Simulation summary

YSc4InN6 in Pm, C atom occupying a N lattice site (next to 1 In, 3 Sc and 2 Y), substituted fraction x = 1/12 by HSE12s (remark: doubtful) -> net spin moment of the cell 0.000 μB, largest spin moment on one atom 0.000 μB
Sn2TiO4 in P4_2/mbc, Ca atom occupying a Sn lattice site, substituted fraction x = 1/8 by DFT-PBEsol -> substitution energy -3.25 eV
HfPdSi in Pnma, Bi atom occupying a Si lattice site, substituted fraction x = 1/8 by PET-OMAD-S (machine-learned potential) -> substitution energy 2.55 eV
Bi2Te2Se (010) surface in P2_1/m, d_slab = 8.7 Å by DFT-HSE06 (remark: doubtful: the cells may differ in a second way, such as a distortion that only some of them made, so their differences needn't come from the stated change) -> distance between the film's outermost nuclei 8.800 Å
ordered Al0.5Ga0.5Ge2Sb in I-4 by DFT-r2SCAN (remark: doubtful: the gap is so narrow that the bands may be inverted) -> hole mass (harmonic mean over directions) 0.048 m_e
Zn6S5Se in C222, neutral O interstitial defect, 24-atom host supercell, chemical potentials taken from the elemental phases by DFT-r2SCAN -> defect formation energy 0.32 eV
SiGe8C in Cm by GFN1-xTB (tight binding) -> density of states within about 0.4 eV of the Fermi level 0.137 states/eV per atom
Pt2CuAl in P4/mmm, Ni atom occupying a Cu lattice site, substituted fraction x = 1/8 by DFT-r2SCAN -> density of states within about 0.4 eV of the Fermi level 0.291 states/eV per atom
LaYRuPd in F-43m by r2SCAN+SOC -> energy of formation -0.51 eV/atom
RbLiRhF6 in P312 by DFT-PBEsol -> shear modulus (Hill average) 11.26 GPa, Young's modulus (Hill average) 29.63 GPa, elastic constant C11 42.15 GPa, elastic constant C12 19.99 GPa, elastic constant C13 18.35 GPa, elastic constant C33 43.87 GPa
Hf3N4 (10-11) surface in R-3m, d_slab = 14.6 Å by DFT-HSE06 -> ionization energy 5.82 eV
ordered AlAs0.6Sb0.4 in R3m, P atom occupying an As lattice site (site 1 of 3), substituted fraction x = 1/21 by DFT-r2SCAN -> lattice constant a 4.150 Å, lattice constant c 50.97 Å, mean distance from the doped site to its 4 nearest neighbours 2.436 Å, change in volume per atom -0.305 %
La2Pd6Zn in P-3m1 by DFT-r2SCAN -> energy of formation -0.81 eV/atom
Sc4Pd2Ag (0001) surface in R-3m, d_slab = 22.2 Å by DFT-r2SCAN -> density of states within about 0.2 eV of the Fermi level 0.842 states/eV per atom
MnCo4Ni4 in I4/mmm by DFT-PBEsol -> lattice constant a 7.407 Å, lattice constant c 3.476 Å, density 9.150 g/cm³, mean distance to the nearest neighbour 2.413 Å, shortest distance between two atoms 2.378 Å
Sr4GaSi3 in Pmm2, Ge atom occupying a Si lattice site (site 1 of 3), substituted fraction x = 1/12 by PET-OMat-S (machine-learned potential) -> substitution energy -0.31 eV
open-framework Si (Si24) in Cmcm, Mg substituting for Si (site 3 of 3), 1 in 60 by DFT-HSE06 -> largest spin moment on one atom 0.000 μB
TiRhAs (110) surface in F-43m, d_slab = 4.1 Å by DFT-PBEsol -> surface energy 1.85 J/m2
Y3PdCu2 in P4/mmm, (101) surface, 9.8 Å film by WC -> work function 3.45 eV
Y3AgZn2 (110) surface in P4/mmm, d_slab = 7.5 Å by DFT-HSE06 -> calculated band gap 0.00 eV
Ca2AgZn2P3 in P6_3/mmc, S atom occupying a P lattice site (4-fold site), substituted fraction x = 1/18 by DFT-r2SCAN -> substitution energy -0.18 eV
Ba3Sr3ZrO8 in C2/m by DFT-r2SCAN -> mean electron mass 0.63 m_e
Al4HfZr2C6 in R3m, In substituting for Al (site 2 of 4), 1 in 16 by r2SCAN+SOC (remark: doubtful: it includes the strain energy of another functional's geometry) -> substitution energy 2.26 eV
Ca2CdO3 in P-3m1 by rSCAN (remark: doubtful: it includes the strain energy of another functional's geometry) -> energy of formation -2.61 eV/atom
ordered Ta0.25Nb0.75O2 (001) surface in Immm, d_slab = 10.5 Å by optPBE-vdW (remark: doubtful: it includes the strain energy of another functional's geometry) -> surface energy 1.16 J/m2
TiAl3-type Pd3In in I4/mmm, Ge atom occupying an In lattice site, substituted fraction x = 1/8 by DFT-HSE06 -> density of states within about 0.4 eV of the Fermi level 0.280 states/eV per atom
YRuCo2Ga4 in R-3m by HISS -> density of states within about 0.4 eV of the Fermi level 0.314 states/eV per atom
LaSeCl (100) surface in Pnma, d_slab = 18.8 Å by DFT (LDA) (remark: doubtful: it includes the strain energy of another functional's geometry) -> surface energy 0.90 J/m2
YbCuSb (11-20) surface in P6_3mc, d_slab = 8.9 Å by rMS-RPBEl (remark: doubtful: it includes the strain energy of another functional's geometry) -> surface energy 0.90 J/m2
TaNbN in P2_1/m by DFT-PBEsol -> volume 13.3 Å³/atom
KNa2Au3C6 in C2/m by DFT-r2SCAN -> transverse speed of sound in a polycrystal 2.070 km/s, elastic Debye temperature 252.8 K
Ge in P43212, Pb substituting for Ge (site 1 of 2), 1 in 48 by DFT-r2SCAN -> lattice constant a 5.977 Å, lattice constant c 7.138 Å, mean distance from the doped site to its 4 nearest neighbours 2.690 Å, change in volume per atom 1.295 %